Task: estimate the DD-PBE0 on HSE06 geometries result for N on O's site in bixbyite In2O3 in Ia-3 (charge +3, spin 1, about C1 symmetry, nucleus: In with 5 O at 2.09 to 2.19 Å, 3.43 Å from the atom with the most spin) (remark: the isotropic part lacks core polarization).
Answer: isotropic ¹¹⁵In hyperfine coupling a -6.86 MHz and axial ¹¹⁵In hyperfine coupling b (A∥ = a + 2b) 2.15 MHz